Formula, Space group, Theory, Remark, Magnetic moment per atom [μB/atom]
monoclinic lithium bismuth bromide Li3BiBr6, C2, r²SCAN+rVV10, -, 0.00
monoclinic Sm2NiRh intermetallic, P21/m, r²SCAN, 4f moments left out, 0.00
orthorhombic Ta24W7Bi intermetallic, Fmmm, r²SCAN, -, 0.00
monoclinic Ge2AsTe6, C2/c, r²SCAN, -, 0.00